According to r²SCAN+U, nickel niobate (NiNb$_{2}$O$_{6}$) (P$\bar{3}$1m) has a net magnetization of 0.00 μ_B/atom.
According to r²SCAN+U, Pb$_{4}$Fe$_{2}$O$_{7}$ (C2/m) has a net magnetization of 0.00 μ_B/atom.
According to r²SCAN+rVV10, CsNaSn$_{2}$Se$_{5}$ (C2) has a net magnetization of 0.00 μ_B/atom.
According to DFT-PBE, NpRh2Al2 (I4/mmm) has a net magnetization of 0.00 μ_B/atom.
At the DFT-r2SCAN level, NaCrH$_{4}$ (Cm) shows a net magnetization of 0.00 μ_B/atom.
According to HSEsol, CsAg$_{2}$Sc$_{3}$Te$_{6}$ (C2/m) has a net magnetization of 0.00 μ_B/atom.
According to DFT-r2SCAN, NaReO4 (P3121) has a net magnetization of 0.00 μ_B/atom.
At the r²SCAN+U level, Mn$_{2}$ScOsO$_{6}$ (R3) shows a net magnetization of 0.00 μ_B/atom.
According to DFT-r2SCAN, LiCa$_{2}$Ir (Fm$\bar{3}$m) has a net magnetization of 0.00 μ_B/atom.
At the PBE+D3 level, copper(I) bromide (CuBr) (R3m) shows a net magnetization of 0.00 μ_B/atom.
At the DFT-r2SCAN level, YU$_{2}$S$_{2}$ (P$\bar{3}$m1) shows a net magnetization of 0.00 μ_B/atom.
According to r²SCAN+rVV10, Ni$_{3}$Te$_{2}$ (P2$_{1}$/m) (remark: the magnetic order is undecided) has a net magnetization of 0.06 μ_B/atom.